Calculated properties

Cs₂Ac₂SeS₃ (space group Pm), +1.6% uniaxial strain parallel to [100]; r2SCAN; distance from actinium to the furthest atom in its first coordination sphere: 3.155 Å; mean transverse strain ε_trans: -0.431 %
AcCuF₆ (space group C2/m), at 10 GPa; HSE06; distance from actinium to the furthest atom in its first coordination sphere: 2.646 Å; volumetric change: -7.674 %